Calculated properties

titanium disilicide (Fddd), random distribution of Pd on the Ti sublattice, 2.9 per 100 lattice sites, or 9% of the Ti sites by PBEsol => typical distance from Pd to the nearest Pd 4.48 Å, typical distance from Pd to the nearest Ti 3.16 Å, typical distance from Pd to the nearest Si 2.54 Å, typical distance from Ti to the nearest Ti 3.16 Å, typical distance from Ti to the nearest Si 2.53 Å, typical distance from Si to the nearest Si 2.50 Å